## C6H12AgN2O8 (P-1)
r2SCAN+D3(BJ) results
DOS near EF (about ±0.4 eV): 0.097 states/eV per atom

## ZrPt6Pd2 (No. 44)
DFT-r2SCAN results
theoretical energy band gap: 0.00 eV

## BiNa2CsSe4 (No. 121)
PET-OMat-S (machine-learned potential) results
ΔHf: -0.70 eV/atom

## Ni2PtIr3 (No. 156)
SevenNet-l3i5 (machine-learned potential) results
G_Hill: 87.68 GPa
isotropic Young's modulus in the Voigt–Reuss–Hill (VRH) scheme: 236.6 GPa
C11: 413.5 GPa
C12: 240.9 GPa
C13: 168.2 GPa
C33: 387.8 GPa

## SnCdPb2Te4 (No. 66)
DFT-r2SCAN results
volume: 32.5 Å^3/atom

## Pt4SnS10 (No. 12), P = 1.5 GPa
TM results
theoretical minimum direct energy gap: 0.981 eV

## CoFe2 (No. 164), biaxial ε∥ = +1.2%, (0001) plane
DFT-HSE06 results
theoretical energy band gap: 0.00 eV

## Ni4VHfSi4 (No. 65)
MACE-MPA-0 (machine-learned potential) results
remark: without LO-TO splitting
highest Γ-point phonon frequency: 484 cm-1

## NaCN (Cc), at 0.5 GPa
vdW-DF-C09 results
volume: 15.6 Å^3/atom

## Pd5Al3 (Cmmm)
DFT-r2SCAN results
theoretical energy band gap: 0.00 eV

## Cu4Ti3 (No. 139), -2.4% uniaxial deformation along [001], cell otherwise fixed
EAM (force field) results
E(ε) − E(0): 3.435 meV per atom
uniaxial stress (+ tensile, − compressive): -3.340 GPa

## Mg5CdS5Se (No. 156)
DFT-PBEsol results
volume: 23.5 Å^3/atom

## Ba3Ge2Si2 (Immm), at 4.5 GPa
DFT-r2SCAN results
longest Si–neighbour distance in the first coordination sphere: 2.426 Å
dilatation ΔV/V: -8.613 %

## beta-niobium hemicarbide, applied [11-20]–[1-100] shear of +2.25%
DFT-HSE06 results
DOS near EF (about ±0.2 eV): 0.294 states/eV per atom

## Ni2In3 (P-3m1), +0.75% uniaxial strain along [11-20]
WC results
DOS near EF (about ±0.2 eV): 0.344 states/eV per atom

## C4H2N2O4 (No. 14)
rVV10 results
wavenumber of the lowest-lying optical phonon at the Brillouin zone centre (negative if imaginary): 88.37 cm-1

## CsRbO2 (C2/c)
DFT (LDA) results
theoretical minimum direct energy gap: 1.799 eV

## C2H6Hg (No. 14), P = 1 GPa
HSE06+D3 results
length of lattice vector a: 7.176 Å
unit-cell parameter b: 7.754 Å
cell parameter along the c axis: 7.438 Å
density ρ: 4.186 g/cm³
average distance from each atom to its closest neighbor: 1.202 Å
minimum first-shell coordination distance d_min of H: 1.088 Å

## Ni2MgO3 (No. 15)
DFT-r2SCAN results
remark: not the ground state
net magnetic moment μ: 0.67 μ_B/atom

## MoTaCr2C4 (No. 25), Pmm2 atomic arrangement with 22% mixed pairs
DFT-PBEsol results
DOS near EF (about ±0.4 eV): 0.490 states/eV per atom
E − E(Pmm2 order, 44% unlike pairs): -10.92 meV per atom

## Ga2In2P3As (I-4m2)
DFT-r2SCAN results
volume: 23.6 Å^3/atom

## bismuth diselenide (No. 12), biaxial ε∥ = +1.5%, (001) plane
PET-MAD-S 1.6+D3(BJ) (machine-learned potential) results
volume: 28.3 Å^3/atom

## 1T-platinum disulphide (No. 164), biaxial ε∥ = +2%, (10-10) plane
DFT (LDA) results
E(ε) − E(0): 5.828 meV per atom
⟨σ∥⟩ (tension positive): 2.723 GPa

## SnZn2Co3 (No. 164)
PET-OMat-S (machine-learned potential) results
bulk modulus K: 155 GPa